Computed values

unsupported (100) nanosheet comprising 6 cationic layers of m-ZrO₂ (P21/c), unpassivated
functional: r2SCAN+rVV10
remark: not checked against measurements
mean bond length of O bound to 2 cations (at the surface): 1.98 Å
mean Bader charge of O bound to 2 cations (at the surface): -1.21 e
mean bond length of O bound to 4 cations (at the surface): 2.25 Å
mean Bader charge of O bound to 4 cations (at the surface): -1.39 e

unsupported (-111) nanosheet comprising 5 cationic layers of m-Hf₀.₅Zr₀.₅O₂ (P21/c), alternating Hf and Zr planes, -1.5% biaxial strain, clean surfaces
functional: r2SCAN+rVV10
remark: not checked against measurements
mean bond length of O bound to 2 cations (at the face with the lower vacuum level): 1.97 Å
mean Bader charge of O bound to 2 cations (at the face with the lower vacuum level): -1.20 e
mean bond length of O bound to 3 cations (at the face with the lower vacuum level): 2.12 Å
mean Bader charge of O bound to 3 cations (at the face with the lower vacuum level): -1.33 e
mean bond length of O bound to 4 cations (at the face with the lower vacuum level): 2.18 Å
mean Bader charge of O bound to 4 cations (at the face with the lower vacuum level): -1.36 e

free-standing HfO₂ slab (parent phase: polar orthorhombic Pca21, orientation: (110), cation layers: 8), polar direction c, strained -1.5% along both in-plane directions, no surface passivation
functional: r2SCAN+rVV10
remark: not checked against measurements
mean bond length of O bound to 2 cations (at the surface): 2.00 Å
mean Bader charge of O bound to 2 cations (at the surface): -1.26 e
mean bond length of O bound to 3 cations (at the surface): 2.08 Å
mean Bader charge of O bound to 3 cations (at the surface): -1.30 e